HSE06 gives the point defect Si_Hf in ferroelectric orthorhombic HfO2 (charge -1, spin 1/2, about C1 symmetry, nucleus: Si with 3 O at 1.68 to 1.71 Å, part of the defect and with the most spin) (remark: the electron may be partly the host's own) a local spin population from Voronoi analysis of 0.601 electrons, a l = 0 projected spin population in the atom's PAW sphere of 0.189 electrons, a p contribution to the site's PAW-sphere spin magnetisation of 0.169 electrons and an integrated d spin density inside the atomic PAW sphere of 0.007 electrons.
r²SCAN on HSE06 geometries predicts that the point defect Ni_Si in Si (charge -1, spin 1/2, about Cs symmetry, nucleus: Si with 4 Si at 2.35 to 2.40 Å, 3.64 Å from the atom with the most spin, mean of 4 alike) (remark: not the lowest state that a search found; the ground state is unsure) has a local spin population from Voronoi analysis of 0.020 electrons.
HSE06 gives a vacancy of C next to a vacancy of Si in 4H-SiC (space group P63mc) (4H polytype, charge -1, spin 1/2, on the quasi-cubic site of C and the quasi-cubic site of Si, about Cs symmetry, nucleus: Si with 4 C at 1.82 to 1.90 Å, 1.82 Å from the atom with the most spin, mean of 2 alike) a local spin population from Voronoi analysis of 0.007 electrons, a l = 0 projected spin population in the atom's PAW sphere of -0.004 electrons, a p contribution to the site's PAW-sphere spin magnetisation of -0.007 electrons and an integrated d spin density inside the atomic PAW sphere of 0.011 electrons.
HSE06 gives the point defect Mn_Si in β-N4Si3 (charge 0, spin 3/2, about Cs symmetry, nucleus: Si with 4 N at 1.72 to 1.74 Å, 3.07 Å from the atom with the most spin) a local spin population from Voronoi analysis of 0.009 electrons, a l = 0 projected spin population in the atom's PAW sphere of 0.001 electrons, a p contribution to the site's PAW-sphere spin magnetisation of 0.003 electrons and an integrated d spin density inside the atomic PAW sphere of 0.002 electrons.
DD-PBE0 on HSE06 geometries gives O on P's site in zinc-blende GaP (space group F-43m) (charge 0, spin 1/2, about C3v symmetry, nucleus: P with 4 Ga at 2.36 Å, 5.95 Å from the atom with the most spin, mean of 3 alike) a local spin population from Voronoi analysis of 0.017 electrons.
HSE06 gives O_i-P_Si in low quartz (O2Si) (charge 0, spin 1/2, about C2 symmetry, nucleus: P with 5 O at 1.57 to 1.65 Å, part of the defect, 1.57 Å from the atom with the most spin) a local spin population from Voronoi analysis of -0.023 electrons, a l = 0 projected spin population in the atom's PAW sphere of -0.006 electrons, a p contribution to the site's PAW-sphere spin magnetisation of -0.015 electrons and an integrated d spin density inside the atomic PAW sphere of -0.010 electrons.
DD-PBE0 on HSE06 geometries gives the point defect Fe_Si in sinoite (N2OSi2) (charge +1, spin 3/2, about C1 symmetry, nucleus: Fe with 1 O at 1.74 Å and 3 N at 1.79 to 1.80 Å, part of the defect and with the most spin) (remark: the ground state is unsure) a local spin population from Voronoi analysis of 3.358 electrons.
HSE06 gives the point defect F_i in zinc blende GeSi (an ordered alloy, charge 0, spin 1/2, about Cs symmetry, nucleus: Ge with 4 Si at 2.38 to 2.41 Å, 3.26 Å from the atom with the most spin) (remark: this charge is never the stable one) a local spin population from Voronoi analysis of 0.017 electrons, a l = 0 projected spin population in the atom's PAW sphere of 0.004 electrons, a p contribution to the site's PAW-sphere spin magnetisation of -0.004 electrons and an integrated d spin density inside the atomic PAW sphere of 0.004 electrons.
PBEsol on HSE06 geometries predicts that the point defect O_i in monoclinic HfO4Zr (space group No. 7) (polar orthorhombic phase, Hf and Zr in alternate (001) planes, charge +1, spin 1/2, about C1 symmetry, nucleus: Hf with 7 O at 2.04 to 2.22 Å, 2.14 Å from the atom with the most spin) (remark: this charge is never the stable one) has a local spin population from Voronoi analysis of -0.002 electrons.
DD-PBE0 on HSE06 geometries predicts that the point defect Ga_Sn in rutile O2Sn (space group No. 136) (charge +1, spin 1, about C2v symmetry, nucleus: Sn with 6 O at 2.01 to 2.19 Å, 2.19 Å from the atom with the most spin, mean of 2 alike) has a local spin population from Voronoi analysis of -0.006 electrons.